Calculated properties

r2SCAN gives the (001) surface plane of HfB12 (hafnium dodecaboride) [Fm-3m] (7.3 Å film) a mean NN distance of 1.744 Å, a slab thickness between the outermost nuclei of 6.081 Å and a minimum atomic pair distance r_min of 1.645 Å.